Compound & Space group & Method & Modulus of rigidity [GPa] & Elastic modulus (E) [GPa] & Poisson's ratio ν & Volumetric mass density [g/cm3] & Bulk modulus −V(∂P/∂V) [GPa] & Universal anisotropy \\
\hline
Ba2Mn3O8 & C2/m & r2SCAN+U & 43.5 & 116 & 0.34 & 5.33 & 120 & 1.9 \\
GdYO2 & P6_3/mmc & DFT (r2SCAN) & 52.6 & 136 & 0.29 & 6.30 & 106 & 0.31 \\
Ba2NbF8 & Cm & DFT (r2SCAN) & 28.2 & 72.4 & 0.28 & 5.08 & 51.4 & 1.4 \\
HoP5 & P2_1/m & DFT (r2SCAN) & 48.0 & 118 & 0.23 & 4.39 & 69.5 & 0.38 \\
Cu2VO3(AsO4) & Cm & DFT (r2SCAN) & 29.4 & 75.5 & 0.28 & 4.37 & 26.3 & 7.1 \\
YMg4 & I4/m & DFT (r2SCAN) & 16.9 & 44.5 & 0.32 & 2.51 & 40.1 & 9.4 \\
Cu2RhO2(SeO4) & C2/c & DFT (r2SCAN) & 36.9 & 102 & 0.38 & 6.07 & 136 & 3.7 \\
TiNb2Bi & Cmcm & DFT (r2SCAN) & 40.1 & 107 & 0.34 & 9.16 & 111 & 0.56 \\